Simulation summary

orthorhombic Ba5SnGe2 in Fmmm, no. 69; DFT-r2SCAN; D(E) averaged from about 0.4 eV below to about 0.4 eV above EF: 0.415 states/eV per atom